Relaxed structures from a DFT study of interstitial H near the interface of pseudomorphic Al0.25Ga0.75As on GaAs(001)

They can include metastable forms and reference structures, such as a clean host or a free molecule. Learned potentials proposed many of the starting structures, and made any amorphous part.

A periodic cell (Al12As96Ga84H, charge -1), relaxed in r2SCAN:
193
Lattice="11.3359 0 0 0 11.3359 0 0 0 34.0223" pbc="T T T"
As 1.42 1.421 0.693
As 7.086 1.418 0.696
As 4.254 4.256 0.692
As 9.925 4.26 0.698
As 1.417 7.087 0.696
As 7.086 7.087 0.694
As 4.259 9.927 0.698
As 9.925 9.927 0.693
Ga 2.84 0.01 2.12
Ga 8.508 0.005 2.121
Ga 0.008 2.841 2.12
Ga 5.669 2.838 2.118
Ga 2.836 5.67 2.118
Ga 8.505 5.676 2.123
Ga 0.003 8.509 2.121
Ga 5.675 8.506 2.123
As 4.259 1.421 3.535
As 9.928 1.422 3.526
As 1.419 4.261 3.535
As 7.081 4.259 3.526
As 4.257 7.083 3.526
As 9.923 7.093 3.534
As 1.421 9.93 3.526
As 7.092 9.925 3.534
Ga 8.508 2.845 4.938
Ga 2.844 8.509 4.938
Ga 0.014 0.015 4.956
Ga 2.838 2.839 4.954
Ga 5.67 5.672 4.961
Ga 11.33 5.671 4.962
Ga 8.51 8.512 4.962
Ga 5.669 11.331 4.962
As 7.104 1.422 6.349
As 1.421 7.105 6.349
As 1.427 1.429 6.364
As 9.91 4.249 6.361
As 4.255 4.256 6.375
As 7.09 7.091 6.37
As 4.247 9.911 6.361
As 9.931 9.932 6.371
Ga 2.847 0.021 7.808
Ga 8.511 0.015 7.796
Ga 0.019 2.849 7.807
Ga 5.712 2.849 7.779
Ga 2.848 5.713 7.779
Ga 8.506 5.67 7.789
Ga 0.013 8.512 7.796
Ga 5.669 8.508 7.789
As 4.362 1.378 9.165
As 9.918 1.428 9.212
H 1.498 1.5 9.25
As 7.085 4.275 9.218
As 1.377 4.363 9.165
As 4.273 7.087 9.218
As 9.912 7.102 9.203
As 1.427 9.919 9.212
As 7.1 9.914 9.203
Ga 2.443 2.444 10.223
Ga 0.008 0.01 10.638
Ga 8.496 2.836 10.619
Ga 11.33 5.715 10.636
Ga 2.835 8.497 10.619
Ga 8.485 8.487 10.628
Ga 5.713 11.331 10.636
Ga 5.603 5.604 10.681
As 4.11 4.111 11.911
As 9.924 4.257 12.037
As 7.062 7.063 12.032
As 4.255 9.925 12.037
As 9.904 9.905 12.037
As 1.378 1.379 12.139
As 7.09 1.434 12.062
As 1.432 7.091 12.062
Ga 5.61 2.89 13.395
Ga 2.889 5.611 13.395
Ga 11.326 2.85 13.489
Ga 8.494 5.666 13.45
Ga 5.664 8.495 13.45
Ga 11.332 8.505 13.454
Ga 2.849 11.327 13.489
Ga 8.504 11.333 13.454
As 4.268 1.43 14.873
As 9.906 1.417 14.888
As 7.07 4.242 14.858
As 1.429 4.269 14.873
As 4.241 7.071 14.858
As 9.916 7.082 14.872
As 1.416 9.908 14.888
As 7.081 9.917 14.872
Ga 0.001 0.002 16.287
Ga 5.668 0.004 16.282
Ga 2.832 2.833 16.279
Ga 8.482 2.834 16.285
Ga 0.002 5.669 16.282
Ga 5.668 5.669 16.27
Ga 2.833 8.483 16.285
Ga 8.5 8.501 16.283
As 1.416 1.417 17.707
As 7.078 1.413 17.714
As 4.253 4.254 17.701
As 9.915 4.251 17.699
As 1.412 7.079 17.714
As 7.081 7.082 17.703
As 4.25 9.916 17.699
As 9.918 9.92 17.706
Ga 8.502 -0.001 19.119
Ga 5.662 2.836 19.118
Ga 11.332 2.835 19.114
Ga 2.835 5.663 19.118
Ga 8.501 5.668 19.113
Ga 5.666 8.502 19.113
Ga 11.334 8.503 19.119
Ga 2.834 11.333 19.114
As 4.246 1.417 20.542
As 9.917 1.419 20.542
As 1.417 4.247 20.542
As 7.085 4.25 20.541
As 4.249 7.086 20.541
As 9.915 7.086 20.542
As 1.418 9.918 20.542
As 7.085 9.916 20.542
Al 5.667 0.001 21.948
Al -0.001 5.668 21.948
Al 5.668 5.669 21.949
Al 0 0.001 21.95
Ga 2.831 2.832 21.96
Ga 8.501 2.835 21.959
Ga 2.834 8.502 21.959
Ga 8.5 8.502 21.96
As 1.412 1.413 23.377
As 7.08 1.413 23.374
As 4.254 4.255 23.373
As 9.922 4.256 23.375
As 1.412 7.081 23.374
As 7.08 7.081 23.376
As 4.255 9.924 23.375
As 9.922 9.923 23.374
Ga 2.835 0.001 24.793
Ga 8.502 0.001 24.792
Ga 0 2.836 24.793
Ga 5.668 2.835 24.791
Ga 2.834 5.669 24.791
Ga 8.502 5.669 24.792
Ga 0 8.503 24.792
Ga 5.668 8.503 24.792
As 4.25 1.42 26.213
As 9.918 1.42 26.213
As 1.419 4.251 26.213
As 7.086 4.251 26.213
As 4.25 7.087 26.213
As 9.918 7.088 26.213
As 1.419 9.919 26.213
As 7.087 9.919 26.213
Al 0.001 0.002 27.624
Al 5.669 0.002 27.624
Ga 2.835 2.837 27.636
Ga 8.503 2.836 27.635
Al 0.001 5.671 27.624
Al 5.669 5.67 27.624
Ga 2.835 8.504 27.635
Ga 8.503 8.505 27.636
As 1.414 1.415 29.046
As 7.083 1.416 29.046
As 4.257 4.258 29.046
As 9.924 4.258 29.045
As 1.414 7.084 29.046
As 7.082 7.083 29.046
As 4.257 9.925 29.045
As 9.925 9.926 29.046
Ga 2.836 0.003 30.467
Ga 8.504 0.004 30.468
Ga 0.001 2.838 30.467
Ga 5.671 2.837 30.467
Ga 2.836 5.672 30.468
Ga 8.504 5.671 30.467
Ga 0.003 8.506 30.468
Ga 5.67 8.505 30.467
As 4.253 1.42 31.883
As 9.92 1.422 31.885
As 1.419 4.255 31.883
As 7.088 4.253 31.885
As 4.252 7.09 31.885
As 9.92 7.089 31.884
As 1.421 9.922 31.885
As 7.088 9.922 31.884
Al 0.004 0.005 33.3
Al 5.672 0.004 33.3
Ga 2.837 2.838 33.305
Ga 8.506 2.839 33.312
Al 0.003 5.673 33.3
Al 5.67 5.672 33.3
Ga 2.838 8.507 33.312
Ga 8.505 8.507 33.308

A periodic cell (Al12As96Ga84H, charge -1), relaxed in r2SCAN:
193
Lattice="11.3359 0 0 0 11.3359 0 0 0 34.0223" pbc="T T T"
As 1.413 1.414 0.698
As 7.081 1.414 0.693
As 4.251 4.256 0.692
As 9.924 4.255 0.685
As 1.411 7.084 0.699
As 7.081 7.082 0.698
As 4.252 9.919 0.685
As 9.919 9.924 0.694
Ga 8.501 0.001 2.122
Ga -0.001 2.843 2.121
Ga 5.665 2.837 2.116
Ga 2.834 5.667 2.126
Ga 8.516 5.671 2.118
Ga 5.658 8.502 2.12
Ga 11.33 8.507 2.128
Ga 2.83 11.321 2.118
As 4.249 1.407 3.516
As 9.919 1.421 3.528
As 1.397 4.27 3.533
As 7.093 4.254 3.515
As 4.233 7.104 3.533
As 9.925 7.083 3.539
As 1.418 9.913 3.539
As 7.079 9.919 3.528
Ga 11.335 -0.001 4.949
Ga 2.816 2.826 4.915
Ga 5.675 5.685 4.915
Ga 8.502 8.502 4.948
Ga 5.667 0.003 4.952
Ga 8.498 2.834 4.952
Ga 0.053 5.739 5.004
Ga 2.762 8.448 5.003
As 4.295 4.206 6.265
As 9.92 4.268 6.339
As 4.233 9.917 6.339
As 1.416 1.42 6.364
As 7.102 1.399 6.369
As 7.081 7.085 6.364
As 9.934 9.903 6.363
As 1.539 6.962 6.492
Ga 0.054 8.448 7.716
Ga 5.662 2.839 7.77
Ga 11.302 2.832 7.762
Ga 8.51 5.665 7.784
Ga 5.669 8.535 7.762
Ga 2.837 11.327 7.784
Ga 8.518 11.319 7.774
Ga 3.252 5.249 8.199
H 4.209 4.29 9.147
As 4.244 1.413 9.193
As 9.909 1.413 9.199
As 1.312 4.221 9.238
As 7.089 4.257 9.193
As 9.914 7.112 9.184
As 4.281 7.189 9.239
As 1.389 9.923 9.184
As 7.088 9.928 9.199
Ga 0 0.008 10.614
Ga 5.656 0.002 10.605
Ga 8.499 2.845 10.606
Ga 2.822 2.853 10.597
Ga 5.65 5.681 10.598
Ga 11.29 5.69 10.62
Ga 2.812 8.547 10.62
Ga 8.494 8.502 10.614
As 1.423 1.41 12.044
As 7.075 1.426 12.028
As 4.242 4.26 12.041
As 1.412 7.089 12.028
As 7.092 7.079 12.044
As 4.248 9.932 12.05
As 9.914 9.924 12.03
As 9.906 4.254 12.05
Ga 8.494 0.007 13.44
Ga 0.001 2.828 13.443
Ga 5.657 2.844 13.447
Ga 2.831 5.671 13.449
Ga 5.673 8.501 13.443
Ga 11.333 8.505 13.442
Ga 2.826 0.003 13.463
Ga 8.498 5.675 13.463
As 4.247 1.424 14.876
As 9.911 1.421 14.868
As 1.41 4.254 14.869
As 7.079 4.253 14.876
As 4.246 7.093 14.869
As 9.921 7.091 14.876
As 1.412 9.915 14.876
As 7.081 9.925 14.868
Ga 5.665 0.004 16.281
Ga 11.329 0.003 16.278
Ga 2.829 2.841 16.284
Ga 8.497 2.837 16.285
Ga 5.66 5.672 16.28
Ga 11.335 5.671 16.284
Ga 2.831 8.503 16.287
Ga 8.499 8.508 16.282
As 1.411 1.419 17.701
As 7.08 1.418 17.705
As 4.248 4.257 17.706
As 9.917 4.255 17.704
As 1.414 7.084 17.708
As 7.079 7.088 17.701
As 4.249 9.924 17.704
As 9.916 9.924 17.705
Ga 2.83 0.004 19.115
Ga 8.499 0.003 19.118
Ga 5.664 2.837 19.116
Ga 11.332 2.836 19.116
Ga 2.831 5.67 19.121
Ga 8.497 5.672 19.115
Ga 5.665 8.505 19.116
Ga 11.333 8.505 19.116
As 4.246 1.421 20.54
As 9.915 1.421 20.541
As 1.415 4.25 20.541
As 7.083 4.252 20.54
As 4.248 7.09 20.542
As 9.914 7.089 20.54
As 1.416 9.92 20.54
As 7.083 9.919 20.541
Al 5.665 0.002 21.949
Al 11.333 0.002 21.949
Al 5.666 5.67 21.95
Al 11.333 5.67 21.949
Ga 2.831 2.836 21.961
Ga 8.499 2.837 21.96
Ga 2.831 8.505 21.96
Ga 8.499 8.504 21.961
As 1.41 1.414 23.374
As 7.078 1.415 23.373
As 4.253 4.257 23.373
As 9.921 4.257 23.373
As 1.41 7.083 23.373
As 7.079 7.083 23.374
As 4.253 9.925 23.373
As 9.921 9.925 23.373
Ga 2.832 0.001 24.793
Ga 8.499 0.002 24.792
Ga 5.666 2.836 24.793
Ga 11.333 2.836 24.793
Ga 2.832 5.67 24.792
Ga 8.5 5.67 24.793
Ga 5.665 8.504 24.793
Ga 11.334 8.504 24.793
As 4.248 1.42 26.211
As 9.915 1.42 26.211
As 1.416 4.251 26.211
As 7.085 4.251 26.211
As 4.247 7.088 26.211
As 9.916 7.088 26.212
As 1.416 9.919 26.212
As 7.084 9.919 26.211
Al 5.666 0.001 27.624
Al 11.334 0.002 27.623
Ga 2.832 2.835 27.636
Ga 8.5 2.835 27.637
Al 5.666 5.67 27.623
Al 11.334 5.67 27.624
Ga 2.832 8.503 27.637
Ga 8.5 8.503 27.636
As 1.411 1.414 29.044
As 7.079 1.414 29.044
As 4.254 4.256 29.042
As 9.921 4.257 29.044
As 1.411 7.082 29.046
As 7.079 7.082 29.044
As 4.253 9.924 29.044
As 9.921 9.925 29.043
Ga 2.832 0.001 30.468
Ga 8.501 0.001 30.468
Ga 5.666 2.835 30.467
Ga 11.334 2.836 30.468
Ga 2.834 5.667 30.467
Ga 8.501 5.67 30.468
Ga 5.666 8.503 30.468
Ga 11.333 8.504 30.468
As 4.248 1.42 31.882
As 9.916 1.419 31.882
As 1.418 4.251 31.882
As 7.084 4.251 31.882
As 4.248 7.085 31.882
As 9.915 7.088 31.883
As 1.415 9.919 31.883
As 7.084 9.918 31.882
Al 5.666 0.002 33.298
Al 11.334 0.003 33.302
Ga 2.831 2.833 33.312
Ga 8.5 2.835 33.309
Al 0.003 5.672 33.298
Al 5.668 5.67 33.301
Ga 2.829 8.498 33.309
Ga 8.498 8.503 33.313

A periodic cell (Al12As96Ga84H, charge -1), relaxed in r2SCAN:
193
Lattice="11.3359 0 0 0 11.3359 0 0 0 34.0223" pbc="T T T"
As 1.416 1.419 0.695
As 7.086 1.419 0.699
As 4.258 4.261 0.694
As 9.924 4.259 0.697
As 1.416 7.089 0.699
As 7.081 7.084 0.693
As 4.255 9.928 0.697
As 9.925 9.928 0.695
Ga 2.836 0.007 2.122
Ga 8.508 0.004 2.124
Ga 0.004 2.839 2.122
Ga 5.672 2.844 2.122
Ga 2.841 5.675 2.122
Ga 8.501 5.672 2.119
Ga 0.001 8.511 2.124
Ga 5.669 8.504 2.119
As 4.254 1.427 3.527
As 9.925 1.422 3.535
As 1.424 4.258 3.527
As 7.091 4.256 3.536
As 4.253 7.094 3.536
As 9.915 7.092 3.527
As 1.419 9.928 3.535
As 7.089 9.918 3.527
Ga 5.676 0.007 4.94
Ga 0.005 5.679 4.94
Ga 0.007 0.01 4.964
Ga 2.846 2.849 4.956
Ga 8.502 2.829 4.963
Ga 5.67 5.673 4.955
Ga 2.827 8.505 4.963
Ga 8.502 8.506 4.961
As 1.427 1.43 6.373
As 7.08 1.41 6.362
As 4.26 4.263 6.366
As 9.936 4.256 6.35
As 1.407 7.083 6.362
As 7.087 7.091 6.377
As 4.253 9.94 6.35
As 9.922 9.925 6.371
Ga 2.846 0.01 7.797
Ga 8.501 0.006 7.79
Ga 0.007 2.849 7.797
Ga 5.679 2.854 7.809
Ga 2.851 5.683 7.809
Ga 8.544 5.683 7.781
Ga 0.003 8.504 7.79
Ga 5.68 8.547 7.78
As 4.259 1.417 9.213
As 9.933 1.412 9.204
As 7.194 4.212 9.166
As 1.415 4.262 9.213
As 9.918 7.109 9.22
As 4.209 7.197 9.166
As 1.409 9.936 9.204
As 7.106 9.921 9.22
H 4.331 4.335 9.252
Ga 5.276 5.279 10.224
Ga 2.841 2.844 10.639
Ga 8.546 2.829 10.638
Ga 11.328 5.671 10.62
Ga 2.826 8.549 10.638
Ga 5.668 11.331 10.62
Ga 11.318 11.321 10.629
Ga 8.435 8.438 10.683
As 6.941 6.944 11.911
As 1.4 1.403 12.038
As 7.087 1.423 12.038
As 1.42 7.091 12.038
As 9.895 9.898 12.033
As 4.211 4.214 12.14
As 9.922 4.268 12.063
As 4.265 9.925 12.063
Ga 8.442 5.725 13.395
Ga 5.722 8.445 13.395
Ga 2.829 0.003 13.455
Ga 0 2.832 13.455
Ga 5.681 2.825 13.49
Ga 2.822 5.684 13.49
Ga 11.326 8.5 13.451
Ga 8.497 11.329 13.451
As 4.248 1.407 14.889
As 9.912 1.417 14.873
As 1.404 4.251 14.889
As 7.102 4.264 14.874
As 4.261 7.105 14.874
As 9.901 7.078 14.859
As 1.414 9.915 14.873
As 7.074 9.904 14.859
Ga 11.332 -0.001 16.28
Ga 2.833 2.837 16.292
Ga 8.5 2.838 16.287
Ga 5.664 5.668 16.276
Ga 11.314 5.669 16.282
Ga 2.835 8.503 16.287
Ga 8.501 8.504 16.275
Ga 5.666 11.317 16.282
As 1.412 1.415 17.706
As 7.079 1.411 17.7
As 4.253 4.256 17.708
As 9.914 4.252 17.715
As 1.408 7.082 17.7
As 7.082 7.085 17.702
As 4.248 9.917 17.715
As 9.917 9.92 17.703
Ga 2.831 0.001 19.12
Ga 8.499 0.001 19.114
Ga 5.667 2.832 19.115
Ga 11.334 2.834 19.12
Ga 2.829 5.67 19.115
Ga 8.495 5.67 19.119
Ga 5.667 8.498 19.119
Ga 11.333 8.502 19.114
As 4.247 1.42 20.543
As 9.914 1.418 20.543
As 7.082 4.249 20.543
As 1.417 4.25 20.543
As 4.246 7.085 20.543
As 9.915 7.088 20.542
As 1.415 9.917 20.543
As 7.085 9.918 20.542
Al 5.667 0.001 21.949
Al 11.334 5.67 21.949
Al 11.334 0.001 21.95
Ga 2.833 2.836 21.962
Ga 8.5 2.835 21.96
Al 5.664 5.668 21.951
Ga 2.832 8.503 21.96
Ga 8.501 8.504 21.96
As 1.411 1.414 23.375
As 7.079 1.414 23.376
As 4.253 4.256 23.378
As 9.921 4.257 23.375
As 1.411 7.082 23.376
As 7.079 7.082 23.375
As 4.253 9.925 23.375
As 9.921 9.924 23.376
Ga 2.833 0.002 24.793
Ga 8.501 0.002 24.793
Ga -0.001 2.836 24.793
Ga 5.667 2.836 24.794
Ga 2.833 5.67 24.794
Ga 8.501 5.67 24.792
Ga -0.001 8.504 24.793
Ga 5.667 8.504 24.792
As 4.249 1.42 26.214
As 9.917 1.421 26.214
As 1.417 4.252 26.214
As 7.086 4.252 26.214
As 4.249 7.089 26.214
As 9.916 7.088 26.214
As 1.418 9.92 26.214
As 7.085 9.92 26.214
Al 0 0.003 27.625
Al 5.668 0.003 27.624
Ga 2.834 2.837 27.636
Ga 8.502 2.837 27.637
Al 0 5.671 27.624
Al 5.668 5.671 27.625
Ga 2.834 8.505 27.637
Ga 8.502 8.505 27.636
As 1.413 1.416 29.047
As 7.081 1.416 29.046
As 4.255 4.258 29.047
As 9.924 4.259 29.047
As 1.413 7.084 29.046
As 7.081 7.084 29.047
As 4.256 9.927 29.047
As 9.923 9.926 29.047
Ga 2.836 0.004 30.469
Ga 8.503 0.004 30.468
Ga 0.001 2.839 30.469
Ga 5.669 2.837 30.468
Ga 2.834 5.672 30.468
Ga 8.504 5.672 30.469
Ga 0.001 8.506 30.468
Ga 5.669 8.507 30.469
As 4.252 1.422 31.886
As 9.919 1.422 31.884
As 1.419 4.255 31.886
As 7.088 4.253 31.884
As 4.25 7.091 31.884
As 9.919 7.09 31.886
As 1.419 9.922 31.884
As 7.087 9.922 31.886
Al 0.002 0.005 33.299
Al 5.671 0.006 33.303
Ga 2.837 2.84 33.311
Ga 8.504 2.838 33.312
Al 0.003 5.674 33.303
Al 5.67 5.673 33.296
Ga 2.835 8.507 33.312
Ga 8.503 8.506 33.312

A periodic cell (Al12As96Ga84H, charge +1), relaxed in r2SCAN:
193
Lattice="11.3359 0 0 0 11.3359 0 0 0 34.0223" pbc="T T T"
As 1.406 1.422 0.684
As 7.077 1.421 0.687
As 4.247 4.258 0.682
As 9.904 4.262 0.672
As 1.405 7.093 0.681
As 7.076 7.092 0.684
As 4.243 9.938 0.671
As 9.913 9.929 0.689
Ga 2.824 0.003 2.093
Ga 8.494 0.007 2.102
Ga 5.661 2.841 2.093
Ga 11.307 2.837 2.078
Ga 2.826 5.676 2.083
Ga 8.499 5.678 2.092
Ga 5.665 8.532 2.077
Ga 11.328 8.509 2.099
As 4.252 1.415 3.517
As 9.911 1.423 3.525
As 1.379 4.266 3.489
As 7.086 4.252 3.517
As 4.237 7.123 3.487
As 9.91 7.093 3.52
As 1.408 9.929 3.52
As 7.077 9.928 3.525
Ga 11.329 0.003 4.937
Ga 2.75 2.79 4.862
Ga 8.517 2.858 4.941
Ga 11.323 5.679 4.933
Ga 5.712 5.753 4.861
Ga 2.822 8.514 4.932
Ga 8.498 8.509 4.936
Ga 5.643 11.32 4.942
As 4.031 4.472 6.136
As 7.13 1.371 6.344
As 1.41 1.411 6.372
As 9.934 4.251 6.367
As 1.383 7.118 6.355
As 7.091 7.091 6.371
As 4.25 9.903 6.367
As 9.924 9.914 6.358
H 4.914 3.598 7.033
Ga 0.001 2.829 7.793
Ga 2.757 5.744 7.825
Ga 8.526 5.671 7.769
Ga 5.672 8.5 7.793
Ga 11.322 8.514 7.794
Ga 2.83 11.31 7.769
Ga 8.536 11.301 7.801
Ga 5.976 2.523 8.11
As 9.93 1.409 9.214
As 1.418 4.241 9.212
As 4.26 7.083 9.212
As 9.923 7.08 9.211
As 1.421 9.914 9.211
As 7.092 9.906 9.214
As 4.222 1.356 9.264
As 7.144 4.278 9.263
Ga 0.005 5.665 10.637
Ga 2.837 8.495 10.637
Ga 8.509 8.491 10.639
Ga 0.009 11.328 10.638
Ga 2.835 2.848 10.659
Ga 8.55 2.818 10.678
Ga 5.653 5.665 10.659
Ga 5.684 11.287 10.678
As 1.421 7.08 12.049
As 9.925 9.912 12.047
As 1.423 1.41 12.051
As 7.094 1.407 12.057
As 4.257 4.244 12.067
As 9.944 4.253 12.071
As 7.09 7.078 12.051
As 4.248 9.893 12.071
Ga 0.015 2.825 13.486
Ga 5.678 2.823 13.483
Ga 2.833 5.668 13.479
Ga 8.505 5.663 13.479
Ga 0.004 8.497 13.472
Ga 5.675 8.485 13.486
Ga 2.838 11.331 13.479
Ga 8.512 11.324 13.478
As 4.255 1.411 14.887
As 9.924 1.411 14.886
As 1.426 4.247 14.891
As 7.091 4.245 14.887
As 4.253 7.076 14.891
As 9.923 7.082 14.884
As 1.419 9.913 14.884
As 7.091 9.911 14.886
Ga 2.841 2.829 16.311
Ga 8.508 2.828 16.308
Ga 0.002 5.664 16.304
Ga 5.672 5.66 16.307
Ga 2.836 8.498 16.308
Ga 8.507 8.497 16.309
Ga 0.004 11.33 16.305
Ga 5.673 11.329 16.304
As 1.418 1.411 17.714
As 7.086 1.411 17.714
As 4.257 4.247 17.718
As 9.923 4.249 17.714
As 1.417 7.08 17.715
As 7.086 7.079 17.714
As 4.255 9.917 17.714
As 9.923 9.917 17.715
Ga 0.003 2.831 19.133
Ga 5.672 2.829 19.135
Ga 2.836 5.665 19.133
Ga 8.504 5.664 19.133
Ga 0.002 8.499 19.134
Ga 5.67 8.498 19.133
Ga 2.837 11.333 19.133
Ga 8.504 11.333 19.133
As 4.25 1.417 20.547
As 9.918 1.418 20.546
As 1.42 4.247 20.546
As 7.089 4.247 20.547
As 4.249 7.086 20.546
As 9.917 7.085 20.546
As 1.42 9.915 20.546
As 7.088 9.915 20.546
Al 0.001 -0.001 21.956
Ga 2.835 2.833 21.97
Ga 8.503 2.833 21.97
Al 0 5.667 21.956
Al 5.668 5.667 21.956
Ga 2.834 8.501 21.97
Ga 8.502 8.501 21.97
Al 5.669 11.334 21.956
As 1.412 1.413 23.376
As 7.08 1.413 23.376
As 4.254 4.256 23.376
As 9.922 4.256 23.376
As 1.411 7.081 23.376
As 7.08 7.081 23.376
As 4.254 9.924 23.376
As 9.922 9.924 23.376
Ga 2.833 0.001 24.793
Ga 8.501 0.001 24.793
Ga 5.667 2.835 24.793
Ga 11.334 2.835 24.793
Ga 2.833 5.669 24.793
Ga 8.501 5.669 24.793
Ga 5.667 8.503 24.793
Ga 11.335 8.503 24.793
As 4.247 1.421 26.21
As 9.915 1.421 26.21
As 1.415 4.252 26.21
As 7.084 4.252 26.21
As 4.247 7.089 26.21
As 9.915 7.088 26.21
As 1.416 9.92 26.21
As 7.083 9.92 26.21
Al 5.665 0.003 27.618
Al 11.333 0.003 27.617
Ga 2.83 2.837 27.627
Ga 8.499 2.837 27.628
Al 5.665 5.672 27.616
Al 11.333 5.671 27.618
Ga 2.831 8.505 27.628
Ga 8.498 8.505 27.627
As 1.408 1.417 29.04
As 7.077 1.417 29.04
As 4.249 4.261 29.037
As 9.918 4.259 29.04
As 1.409 7.085 29.04
As 7.077 7.086 29.04
As 4.251 9.927 29.04
As 9.918 9.927 29.038
Ga 5.661 2.841 30.448
Ga 2.829 0.005 30.452
Ga 8.498 0.004 30.452
Ga 11.331 2.838 30.454
Ga 2.829 5.672 30.452
Ga 8.497 5.673 30.453
Ga 5.664 8.507 30.454
Ga 11.331 8.507 30.451
As 4.244 1.427 31.871
As 9.912 1.422 31.875
As 1.412 4.256 31.875
As 7.076 4.257 31.872
As 4.245 7.091 31.875
As 9.912 7.093 31.874
As 1.41 9.925 31.874
As 7.081 9.925 31.875
Al 5.663 0.013 33.276
Al 11.329 0.004 33.283
Ga 2.826 2.839 33.285
Ga 8.489 2.839 33.28
Al 5.663 5.675 33.281
Al 11.33 5.675 33.279
Ga 2.826 8.508 33.283
Ga 8.498 8.509 33.288

A periodic cell (Al12As96Ga84H, charge +1), relaxed in r2SCAN:
193
Lattice="11.3359 0 0 0 11.3359 0 0 0 34.0223" pbc="T T T"
As 1.41 1.422 0.685
As 7.076 1.418 0.686
As 4.247 4.258 0.685
As 9.921 4.256 0.681
As 1.413 7.084 0.681
As 7.08 7.089 0.685
As 4.251 9.928 0.686
As 9.916 9.924 0.685
Ga 2.832 0.012 2.096
Ga 8.495 0.002 2.097
Ga 5.657 2.836 2.096
Ga 11.329 2.837 2.099
Ga 2.832 5.676 2.099
Ga 8.504 5.673 2.089
Ga 5.666 8.51 2.097
Ga 11.332 8.501 2.089
As 4.242 1.427 3.529
As 9.913 1.416 3.518
As 1.411 4.257 3.517
As 7.087 4.253 3.501
As 4.253 7.092 3.518
As 9.915 7.09 3.516
As 1.416 9.918 3.501
As 7.079 9.925 3.523
Ga 5.661 0.007 4.932
Ga 2.82 2.848 4.938
Ga 8.481 2.828 4.918
Ga 5.684 5.672 4.909
Ga 11.332 5.673 4.921
Ga 2.841 8.524 4.918
Ga 8.499 8.506 4.928
Ga 11.333 11.32 4.909
As 1.388 1.405 6.337
As 4.263 4.281 6.337
As 9.888 4.265 6.331
As 1.404 7.117 6.331
As 7.068 1.426 6.36
As 7.079 7.094 6.351
As 4.242 9.937 6.36
As 9.911 9.926 6.351
Ga 11.233 2.786 7.716
Ga 2.883 5.771 7.716
Ga 2.828 0.021 7.778
Ga 8.488 0 7.761
Ga 5.647 2.841 7.778
Ga 8.469 5.653 7.76
Ga 0.016 8.535 7.76
Ga 5.669 8.517 7.761
H 2.418 3.252 8.204
As 1.536 4.133 9.065
As 4.272 1.397 9.229
As 9.895 1.399 9.207
As 7.069 4.252 9.197
As 4.269 7.11 9.207
As 9.91 7.094 9.156
As 1.417 9.935 9.197
As 7.096 9.909 9.191
Ga 8.471 2.821 10.601
Ga 5.671 5.671 10.621
Ga 2.847 8.533 10.6
Ga 8.497 8.508 10.629
Ga 5.691 11.314 10.626
Ga 11.333 11.333 10.621
Ga 2.888 2.781 10.717
Ga 11.111 5.894 10.86
As 7.088 1.41 12.047
As 7.088 7.082 12.041
As 4.259 9.916 12.047
As 9.923 9.917 12.041
As 1.406 1.396 12.064
As 9.898 4.204 12.061
As 4.273 4.262 12.064
As 1.465 7.106 12.061
Ga 0.019 2.82 13.496
Ga 5.679 2.823 13.477
Ga 2.849 5.649 13.496
Ga 8.486 5.674 13.486
Ga 5.672 8.499 13.468
Ga 11.33 8.518 13.486
Ga 2.845 11.326 13.477
Ga 8.505 11.332 13.468
As 4.255 1.414 14.884
As 9.918 1.41 14.885
As 1.42 4.248 14.895
As 7.089 4.24 14.89
As 4.258 7.086 14.886
As 9.922 7.082 14.882
As 1.429 9.915 14.89
As 7.088 9.916 14.878
Ga 2.841 2.827 16.313
Ga 8.509 2.828 16.314
Ga 0.001 5.668 16.311
Ga 5.672 5.666 16.307
Ga 2.841 8.495 16.314
Ga 8.502 8.502 16.306
Ga 0.003 11.333 16.307
Ga 5.673 11.332 16.302
As 1.419 1.412 17.715
As 7.085 1.411 17.715
As 4.257 4.249 17.715
As 9.924 4.25 17.718
As 1.419 7.08 17.718
As 7.087 7.081 17.714
As 4.257 9.919 17.715
As 9.923 9.917 17.713
Ga 0.004 2.831 19.137
Ga 5.671 2.831 19.136
Ga 2.837 5.664 19.137
Ga 8.504 5.666 19.136
Ga 0.002 8.5 19.136
Ga 5.671 8.5 19.135
Ga 2.838 11.333 19.136
Ga 8.504 11.333 19.135
As 4.25 1.418 20.547
As 9.918 1.417 20.547
As 1.422 4.246 20.548
As 7.089 4.247 20.547
As 4.251 7.086 20.547
As 9.918 7.086 20.547
As 1.421 9.915 20.547
As 7.09 9.915 20.547
Al 0.002 -0.001 21.959
Ga 2.836 2.832 21.975
Ga 8.504 2.833 21.974
Al 0.002 5.667 21.959
Al 5.669 5.667 21.959
Ga 2.836 8.501 21.974
Ga 8.504 8.501 21.975
Al 5.67 11.334 21.959
As 1.413 1.412 23.378
As 7.081 1.412 23.377
As 4.256 4.255 23.378
As 9.924 4.255 23.377
As 1.413 7.08 23.377
As 7.081 7.08 23.378
As 4.256 9.923 23.377
As 9.924 9.923 23.377
Ga 2.835 0 24.797
Ga 8.502 0 24.797
Ga 0 2.834 24.797
Ga 5.668 2.834 24.797
Ga 2.834 5.668 24.797
Ga 8.502 5.668 24.797
Ga 0 8.502 24.797
Ga 5.668 8.502 24.797
As 4.249 1.419 26.212
As 9.917 1.419 26.212
As 1.418 4.25 26.212
As 7.086 4.25 26.212
As 4.249 7.087 26.212
As 9.917 7.087 26.212
As 1.418 9.918 26.212
As 7.086 9.918 26.212
Al -0.001 0.001 27.62
Al 5.667 0.001 27.622
Ga 2.833 2.835 27.633
Ga 8.501 2.835 27.633
Al -0.001 5.669 27.622
Al 5.668 5.669 27.621
Ga 2.833 8.504 27.633
Ga 8.501 8.503 27.633
As 1.411 1.414 29.041
As 7.079 1.415 29.042
As 4.254 4.257 29.041
As 9.921 4.257 29.042
As 1.412 7.084 29.042
As 7.079 7.083 29.042
As 4.253 9.925 29.042
As 9.922 9.925 29.042
Ga 2.832 0.003 30.458
Ga 8.5 0.002 30.457
Ga 5.666 2.837 30.458
Ga 11.333 2.835 30.456
Ga 2.833 5.671 30.456
Ga 8.5 5.67 30.457
Ga 5.666 8.504 30.457
Ga 11.334 8.505 30.457
As 4.247 1.422 31.877
As 9.915 1.421 31.878
As 1.416 4.253 31.873
As 7.082 4.254 31.878
As 4.248 7.09 31.878
As 9.916 7.088 31.876
As 1.415 9.922 31.878
As 7.083 9.921 31.875
Al 5.665 0.003 33.283
Al 11.332 0.004 33.286
Ga 2.829 2.839 33.289
Ga 8.497 2.836 33.292
Al -0.001 5.669 33.28
Al 5.665 5.672 33.286
Ga 2.832 8.507 33.292
Ga 8.499 8.506 33.288
